Q: What does GGA-PBEsol give for Ni on the Si site (Ni_Si) in orthorhombic MgSiN2 (1-in-8 replacement)?
A: The total magnetization of the cell is 2 μB and the maximum atom-resolved spin moment is 1.012 μB.

Q: What does r²SCAN give for F substituting for O (next to 1 Mo and 2 Ni) in wolframite-type NiMoO4 in P2/c (1 in 16) (remark: not the ground state)?
A: The total magnetization of the cell is 7 μB and the maximum atom-resolved spin moment is 1.623 μB.

Q: What does HSE give for a neutral vacant B site (Va_B) in Mn3B2 in #127 (cell size N_atoms = 40) (remark: doubtful)?
A: The total magnetization of the cell is 69.67 μB.

Q: What does r2SCAN+rVV10 give for Sn substituting for As in AsNbO4 in P-1 (1 in 6)?
A: The total magnetization of the cell is 1 μB.

Q: What does r²SCAN give for Ta on the Te site (Ta_Te) (3-fold site) in Ga2Te5 in #87 (1-in-20 replacement)?
A: The total magnetization of the cell is 0.999 μB and the maximum atom-resolved spin moment is 0.518 μB.

Q: What does vdW-DF-cx give for As on the Mg site (As_Mg) in MgC2 in #136 (1-in-16 replacement)?
A: The total magnetization of the cell is 0.998 μB and the maximum atom-resolved spin moment is 0.331 μB.

Q: What does WC give for P on the C site (P_C) in RbCN4HO in #2 (1-in-6 replacement)?
A: The total magnetization of the cell is 1 μB and the maximum atom-resolved spin moment is 0.124 μB.

Q: What does TASK give for Cl substituting for O (next to 2 Mg, 2 V and 2 Zn) in Mg6VZnO8 in P4/mmm (6.25% Cl) (remark: doubtful: the moment doesn't fit the electron count, so bands are partly filled on this k-mesh)?
A: The total magnetization of the cell is 6.495 μB and the maximum atom-resolved spin moment is 2.877 μB.